Task: estimate the r2SCAN result for CuAu-ordered In$_{0.5}$Ga$_{0.5}$Sb (P$\bar{4}$m2, no. 115).
Answer: elongation of the equilibrium shape 1.02, flatness of the equilibrium shape 1, share of the equilibrium shape on its main form of face 62 %, mean surface energy of the equilibrium shape 0.49 J/m², formation energy of a 5 nm particle -0.099 eV per atom and sphericity of the equilibrium shape 0.93

Task: estimate the r2SCAN+rVV10 result for Bi$_{16}$Al$_{31}$CoSb$_{16}$ (C2, no. 5).
Answer: shear modulus 24 GPa and Young's modulus 63 GPa

Q: What does r2SCAN+rVV10 give for a (010) slab of InCd$_{2}$AgS$_{4}$ (Cm, no. 8) (remark: about 0.8 eV less on a face of like energy)?
A: The semilocal electron affinity is 4.97 eV and the semilocal ionisation energy is 5.61 eV.

Task: estimate the r2SCAN result for Ca5Zr3F22 (P21212).
Answer: shear modulus 41 GPa and Young's modulus 108 GPa

Q: What does r2SCAN give for ordered Hf$_{0.5}$Zr$_{1.5}$C (P$\bar{3}$m1, no. 164) (no spin)?
A: The density is 7.67 g/cm³, the cohesive energy is 7.14 eV/atom and the states at Fermi level is 0.548 per eV per atom.

Q: What does PBEsol give for PtMg$_{16}$Sr$_{7}$P$_{16}$ (Cm, no. 8)?
A: The formation energy is -0.87 eV/atom.

Q: What does r2SCAN+D4 give for Ge$_{2}$Te$_{3}$ (R$\bar{3}$m, no. 166)?
A: The volume is 27.8 Å³/atom.

Q: What does r2SCAN give for Mo$_{2}$Ta (I4/mmm, no. 139)?
A: The bulk modulus is 253 GPa.

Q: What does r2SCAN give for the (111) surface of Cd2Nb2O7 (Fd-3m)?
A: The surface energy is 1.19 J/m2.

Task: estimate the r2SCAN result for MgPd7As2 (I4/mmm).
Answer: magnetic moment 0.00 μB/atom

Q: What does r2SCAN give for Bi7Ga16MoS32 (I4)?
A: The calculated band gap is 1.81 eV.

Q: What does r2SCAN give for a (10$\bar{1}$0) slab of CaCu5-type Fe$_{5}$Y (remark: on the YFe side of (10−10), next to Fe)?
A: The barrier to splitting adsorbed CH4 in r2SCAN is 0.91 eV, the barrier to splitting gaseous CH4 in r2SCAN is 0.796 eV and the transition-state energy for splitting CH4 in r2SCAN is 0.80 eV.

Task: estimate the HSE06 result for In$_{3}$Zr$_{4}$C$_{6}$ (P6$_{3}$/mmc, no. 194).
Answer: calculated band gap 0.00 eV

Task: estimate the r2SCAN result for Fe13Si3 (Pm-3m).
Answer: largest atomic moment 2.85 μB, magnetisation 2.00 T, size of the spin polarisation at Fermi level 51 % and lead of parallel spins over the best other order 95 meV per magnetic atom

Task: estimate the RPBE result for a (10$\bar{1}$1) slab of holmium digallide (P6/mmm, no. 191) (remark: on (10−11), C next to Ga, O to Ho).
Answer: barrier to splitting adsorbed CO2 in RPBE 0.82 eV

Task: estimate the r2SCAN result for a neutral Se vacancy in InMo3Se3 (P63/m) (Se-rich).
Answer: formation energy 3.20 eV